When an O atom (bonded to 2 Ga and 1 Zn; 3.48 Å from the defect) at an O vacancy holding one H (charge -1; as H on metal; the missing O was bonded to 1 Ga and 2 Zn; nearest metals Ga at 1.8 Å, Zn at 2.1 Å, In at 2.5 Å, Zn at 3.0 Å and Zn at 3.4 Å) in amorphous InGaZnO4 (a-InGaZnO4) is calculated with DFT-r2SCAN (remark: not checked against measurements; a learned potential made the glass; metals trap two of the electrons, and in HSE06 such forms are almost never as stable as charge +1; includes a lasting rearrangement of the glass; without the cell's charged background, about 0.2 eV higher per unit of positive charge; with the core hole its sign may differ), the initial-state O 1s binding-energy shift (relative to its element's mean in the defect-free film) is 0.25 eV and the initial-state O 1s binding-energy shift (relative to the same atom without the defect) is 0.21 eV.